DFT results

amorphous Ga-Zn mixed oxide with a molar Ga-to-Zn ratio of 1:2, Zn atom (bonded to 4 O at 1.84 to 2.01 Å), sample 7, generated by quenching, no defect introduced
functional: LAK on r2SCAN geometries
remark: such values missed their lab check; a learned potential made the glass
quadrupole coupling C_Q of ⁶⁷Zn: 21.2 MHz